Simulation summary

HISS predicts that interstitial-type O defect near the boundary of non-crystalline SiO2 on non-crystalline InGaZnO4 (3.0 Å into the amorphous InGaZnO4 from interface 2, bonded to 1 In + 1 O at charge +1, bonded to 3 In at charge -2) (remark: one site in one model; shallow levels aren't counted; includes a wider rearrangement of the stack; its depth differs with its charge) has a stable charge state q at EF = EV (amorphous InGaZnO4) of 1 e and a defect charge state with the Fermi level at the conduction band edge of amorphous InGaZnO4 of -2 e.
HISS gives oxygen vacancy near the a-Al2O3/a-InGaZnO4 interface (6.6 Å into the amorphous InGaZnO4 from interface 2, at a site bonded to 2 Ga + 1 In + 1 Zn) (remark: one site in one model; shallow levels aren't counted; includes a wider rearrangement of the stack; a lower structure may be missing) a stable charge state q at EF = EV (amorphous InGaZnO4) of 2 e and a defect charge state with the Fermi level at the conduction band edge of amorphous InGaZnO4 of 0.00 e.